Within r2SCAN+rVV10, perovskite SrTiO3:Al,Ta (1 Al_Ti + 1 Ta_Ti per 4 f.u.) (stress-free P4/m cell, most stable atomic arrangement found) (remark: not checked against measurements) is found to have a share of O in the valence band edge of 0.97, a share of Ti in the conduction band edge of 0.67 and a share of Ta in the conduction band edge of 0.29.